At the LAK ΔSCF on r²SCAN geometries level, an In atom (with a share of the trapped electrons; neighbours O at 2.11, 2.18, 2.22 and 2.32 Å; nearest metal In at 2.96 Å; 2.6 Å from the defect) at interstitial H (charge -1; as a hydroxyl; nearest metals Ga at 2.4 Å, In at 2.5 Å, In at 2.6 Å, Ga at 3.1 Å and In at 3.2 Å) in indium gallium oxide (amorphous, 1 In per 1 Ga) (remark: not checked against measurements; a learned potential made the glass; metals trap two of the electrons, and in HSE06 such forms are almost never as stable as charge +1; includes a lasting rearrangement of the glass; without the cell's charged background, about 0.2 eV higher per unit of positive charge) shows a core-level In 3d binding-energy shift (relative to its element's mean in the defect-free film) of -0.33 eV.
According to LAK ΔSCF on r²SCAN geometries, an In atom (with a share of the trapped electrons; neighbours O at 2.14, 2.17, 2.19, 2.21 and 2.32 Å; nearest metal In at 3.00 Å; 2.94 Å from the defect) at interstitial H (charge -1; as a hydroxyl; nearest metals In at 2.3 Å, In at 2.6 Å, In at 2.7 Å, In at 2.9 Å and In at 3.0 Å) in amorphous In2O3 (remark: not checked against measurements; a learned potential made the glass; metals trap two of the electrons, and in HSE06 such forms are almost never as stable as charge +1; includes a lasting rearrangement of the glass; without the cell's charged background, about 0.2 eV higher per unit of positive charge) has a core-level In 3d binding-energy shift (relative to its element's mean in the defect-free film) of 0.02 eV.